{"compound": "Ge3Si5", "space_group": "Pmm2", "system": "+2% biaxial strain in the (001) plane", "method": "DFT (PBEsol)", "softest optical mode frequency at q = 0 (negative if unstable) [1/cm]": 79.42}
{"compound": "Ge3PtS7Zr", "space_group": "I4mm", "method": "DFT (PBEsol)", "crystallographic density D_x [g/cm³]": 4.574, "mean nearest-neighbor separation [Å]": 2.369, "lattice constant a [Å]": 4.503, "c-axis length [Å]": 26.09, "mean first-shell distance ⟨R⟩ for the Ge site [Å]": 2.841}
{"compound": "GeSe", "system": "two-dimensional crystal", "method": "HSE06@PBE", "VBM depth below vacuum [eV]": 4.8}
{"compound": "paraelectric LiNbO3", "space_group": "R-3c", "system": "-3% biaxial strain in the (11-20) plane", "method": "DFT (PBE)", "calculated energy gap [eV]": 2.5, "measured": "unstrained LiNbO3 (trigonal, R3c): band gap = 4.0 eV"}